Simulation summary

When SrCaRe2O6 (space group Pmc21) is calculated with HSE, the magnetic moment per atom is 0.00 μB/atom.

We ran r²SCAN on MnZrGeN3 (space group P63mc) and found that its E$_{form}$ is -0.78 eV/atom.

When Ca$_{2}$TaTe$_{4}$ (space group P$\bar{1}$) is calculated with r²SCAN, the E$_{form}$ is -1.21 eV/atom.

We ran r²SCAN on Ni$_{11}$Ir (space group P4/mmm) and found that its E$_{form}$ is 0.03 eV/atom.